{"formula": "CuAu2TaTe4", "sg": "Pma2", "xc": "HSE06 with spin-orbit coupling", "theoretical band gap [eV]": 1.44}